DFT results

Formula; Case; Method; Remark; Oxygen-17 quadrupolar coupling C_Q [MHz]
amorphous InGaZnO4 of low density (4.75 g/cm³); "O atom (bonded to 1 In and 3 Zn; to 1 In and 2 Zn without the defect; 3.93 Å from the defect) at an O vacancy (charge +2; the missing O was bonded to 1 In, 1 Ga and 2 Zn; nearest metals Zn at 2.0 Å, Ga at 2.1 Å, Zn at 2.1 Å, In at 2.9 Å and Zn at 3.1 Å)"; HSE06 on r2SCAN geometries; "such values missed their lab check; a learned potential made the glass"; -3.22